Calculated properties

Cd2Mg2TeSe3 (#5), self-trapped electron polaron; r2SCAN+rVV10 (remark: no self-trapped carrier was found); energy gain upon self-trapping: 0.00 eV
ScPSe3S (#2), V_Se defect, Wyck. 2i, x/a = 0.12, y/b = 0.54, z/c = 0.79; r2SCAN+rVV10 with HSE06 band edges (remark: further charges may be stable); (2+/+) thermodynamic transition level above the valence band edge: 0.16 eV; (2+/+) thermodynamic transition level below the conduction band edge: 1.84 eV; (+/0) thermodynamic transition level above the valence band edge: 0.55 eV; donor ionization energy (+/0): 1.45 eV
(010)-oriented AuAgF5 surface (#2), half a plane of Au termination above F; DFT-r2SCAN; out-of-plane displacement of outer gold atoms (positive away from the slab centre): -0.64 Å
beta-gallium(III) selenide, H_i defect, Δμ at the growth limit of lowest defect ΔHf; r2SCAN with HSE06 band edges; defect formation energy ΔHD,q (q = +1, EF = EV): 0.17 eV; defect formation energy ΔHD,q (q = -1, EF = EV): 3.18 eV
brownmillerite GaScSr2O5, Sr_Sc defect; r2SCAN with HSE06 band edges (remark: further charges may be stable); unpaired-electron count n_unp at a net charge of 0: 1; unpaired-electron count n_unp at a net charge of -1: 0.00
2H-tungsten disulfide (#194), V_W-Nb_W complex; DFT-HSE06; (-/2-) thermodynamic transition level above the valence band edge: 0.70 eV; (-/2-) thermodynamic transition level below the conduction band edge: 0.81 eV
FeBiLaCaO6 (#7); DFT-r2SCAN; heat of formation: -2.32 eV/atom
(110)-oriented Heusler TiCo2Ge surface, TiCo2Ge termination above TiCo2Ge; DFT-r2SCAN; local magnetic moment of the topmost Co atoms: 0.95 Bohr magnetons
(100)-oriented AlW2V surface (#40), half a plane of W termination above VWAl; DFT-r2SCAN; surface energy γ: 3.10 J/m2
(001)-oriented germanium disulfide surface (#122), half a plane of Ge termination above 2 S, from the bulk band edges; DFT-HSE06; E_vac − E_VBM: 7.25 eV
(111)-oriented full-Heusler GaNbNi2 surface, half a plane of Ga termination above Ni; DFT-r2SCAN; isotropic surface stress f (tensile positive): 1.4 N/m
ilmenite-type magnesium metasilicate, F_O defect, Δμ at the growth limit of lowest defect ΔHf; r2SCAN with HSE06 band edges; defect formation energy ΔHD,q (q = +1, EF = EV): -3.17 eV; defect formation energy ΔHD,q (q = 0, EF = EV): 4.15 eV; defect formation energy ΔHD,q (q = -1, EF = EV): 10.57 eV
YMg2Cu9 (P63/mmc), dilute Sn solute; DFT-r2SCAN (remark: it replaces Mg; with a chemical potential of -0.43 eV for the replaced atom); ΔH_sol (elemental solute reference): -0.32 eV
2H-molybdenum diselenide (#194), F_Se defect; r2SCAN+rVV10 with HSE06 band edges (remark: The perfect crystal gains by a distortion that a defect or a carrier set off in another calculation, so it is probably unstable at 0 K, and these numbers are for the undistorted form); 300 K emission peak width (FWHM) for capture of a CBM electron by the +1 charge state: 0.30 eV
vanadium pentoxide (#62), Ce_V defect, 4c site (0.07, 0.25, 0.11); DFT-HSE06; (+/0) thermodynamic transition level above the valence band edge: 1.72 eV; donor ionization energy (+/0): 1.84 eV; acceptor ionization energy (0/-): 1.81 eV; (0/-) thermodynamic transition level below the conduction band edge: 1.75 eV
YSc4O (Cmcm), (021) surface, ending in Sc over Sc and ScO; DFT-r2SCAN; out-of-plane displacement of outer scandium atoms (positive away from the slab centre): 0.06 Å
monoclinic hafnium oxide (#14), H_i-La_Hf complex; DFT-HSE06; Eb (isolated defects minus complex) for La_Hf^0 + H_i^+ → (La_Hf-H_i)^+: 0.20 eV; Eb (isolated defects minus complex) for La_Hf^- + H_i^+ → (La_Hf-H_i)^0: 0.43 eV; Eb (isolated defects minus complex) for La_Hf^- + H_i^- → (La_Hf-H_i)^2-: 0.17 eV
(011)-oriented orthorhombic rhodium germanide surface, Ge termination above Rh; DFT-r2SCAN; isotropic surface stress f (tensile positive): -0.2 N/m
molybdenite (molybdenum disulfide) (#194), Ta_Mo-O_S complex; DFT-HSE06; M_tot (q = -1): 0 Bohr magnetons
(001)-oriented Cu4Ti2Sc surface (#139), Sc termination above Cu and, on the other side, Cu termination above Cu and Ti; DFT-r2SCAN; average surface energy: 1.87 J/m2; mean tensile surface stress τ (in-plane average): 1.8 N/m
(010)-oriented β-lithium gallate surface, LiGaO2 termination above LiGaO2, from the bulk band edges; DFT-HSE06; E_vac − E_VBM: 7.94 eV
(010)-oriented BaCr2P4O14 surface (#2), half a plane of Ba termination above O, from the bulk band edges; DFT-HSE06; E_vac − E_VBM: 7.32 eV
GaP0.745As0.255 (#216), random solid solution; DFT-r2SCAN; mixing energy per atom (ΔE_mix): 4.6 meV/atom; interaction parameter of mixing Ω_mix: 0.049 eV per shared site; crystallographic density Dx: 4.46 g/cm^3; excess volume relative to Vegard's law: -0.1 %
α-MoSi2 (I4/mmm), dilute Mn solute; DFT-r2SCAN (remark: it replaces Mo; with a chemical potential of -1.41 eV for the replaced atom); ΔH_sol (elemental solute reference): -0.07 eV